Simulation summary

(001) monoclinic LiCd3InS5 surface (space group Pm, no. 6), against: CdS by band alignment (HSE06, as a correction to r2SCAN+rVV10) => ΔEc relative to CdS (HSE06) -0.56 eV, HSE06 hole injection barrier from CdS 0.44 eV, lowest carrier injection barrier from CdS calculated with the HSE06 hybrid functional -0.56 eV